When BiSr4NTe (P4/nmm, tetragonal) (temperature: 600, bands: hse06, carriers: holes, doping: 19) is calculated with strained cells' levels (r²SCAN, without spin-orbit coupling), the hole deformation potential is 1.3 eV. We ran strained cells' levels (r²SCAN, without spin-orbit coupling) on Zn4Se3S (P-43m, cubic) (temperature: 600, bands: hse06, carriers: holes, doping: 19) and found that its hole deformation potential is 2.2 eV. When AlSiCN (P3m1, trigonal) is calculated with strained cells' levels (r²SCAN, without spin-orbit coupling), the hole deformation potential is 5.3 eV. We ran strained cells' levels (r²SCAN, without spin-orbit coupling) on ZnCuAgSiTe4 (I-4, tetragonal) and found that its hole deformation potential is 2.5 eV. We ran strained cells' levels (r²SCAN, without spin-orbit coupling) on SnZrSe4 (Imm2, orthorhombic) (temperature: 600, bands: hse06, carriers: holes, doping: 19) and found that its hole deformation potential is 1.5 eV. When Cd2CaO3 (Cmcm, orthorhombic) is calculated with strained cells' levels (r²SCAN, without spin-orbit coupling), the hole deformation potential is 1.2 eV. When TiGeO3 (R-3) is calculated with strained cells' levels (r²SCAN, without spin-orbit coupling), the hole deformation potential is 1.8 eV. We ran strained cells' levels (r²SCAN, without spin-orbit coupling) on Zn2SeS (P-4m2, tetragonal) and found that its hole deformation potential is 2.1 eV.